Computed values

Task: estimate the LDA result for Bi₂NiO₆ in P4₂/mnm, No. 136.
Answer: density of states within about 0.4 eV of the Fermi level 0.433 states/eV per atom and spin polarisation near the Fermi level 11.78 %